Calculated properties

When Cs2LaLuS4 in P-3m1 is calculated with r2SCAN+rVV10, the volume is 29.7 Å³ per atom.